DFT results

Q: What does r2SCAN give for LiBa2NF2 (Immm, No. 71)?
A: The ν_NQR(⁷Li) is 0.334 MHz and the quadrupole coupling constant C_Q of ⁷Li is 0.668 MHz.

Task: estimate the r2SCAN result for LiBeH3 (C2, No. 5).
Answer: ν_NQR(⁷Li) 0.012 MHz and quadrupole coupling constant C_Q of ⁷Li 0.023 MHz